Calculated properties

Task: estimate the r2SCAN+rVV10 result for C19H14IN (P-1).
Answer: electron mass 10° off the c-axis 4.7 mₑ and conduction-band effective mass 18° off the ac-plane normal 15 mₑ

Task: estimate the r2SCAN meta-GGA result for siliceous ferrierite (silica) (Immm).
Answer: electron effective mass m$_e$* along the b direction 0.60 mₑ, electron effective mass m$_e$* along the a direction 0.60 mₑ and m$_e$*[001] 0.79 mₑ
When SiO2 (amorphous) is measured, the electron mass is 0.5 m_e (film, tunnelling effective mass, thermally grown thin oxide, Fowler-Nordheim tunnelling).

Task: estimate the r2SCAN meta-GGA result for RaPb$_3$F$_8$ (I4/mmm).
Answer: in-plane (ab) electron effective mass 2.7 mₑ and m$_e$*[001] 0.86 mₑ

Q: What does r2SCAN meta-GGA give for BaSbF6 (C2/m)?
A: The electron effective mass along a direction 8° from [100] is 22 mₑ, the electron effective mass m$_e$* along the b direction is 22 mₑ and the m$_e$* at 8° from the ab-plane normal is 23 mₑ.